Computed values

Q: What does HSE06 (relaxed in HSE06) give for an O vacancy with two H inside, in amorphous InGaZnO (cation ratio In:Ga:Zn = 4:1:1) (remark: a learned potential made the glass; not checked against measurements; the RPA puts such levels lower in energy)?
A: The standard deviation over sites of the transition level (+2/0) is 0.23 eV and the standard deviation over sites of the transition level (+2/0, after any downhill hop at each charge) is 0.20 eV.

Task: estimate the r2SCAN result for H at an interstitial site in a-InGaZnO$_{4}$ (remark: a learned potential made the glass; not checked against measurements; the RPA puts such levels lower in energy).
Answer: standard deviation over sites of the transition level (+1/-1, counting only the hydride at -1) 0.18 eV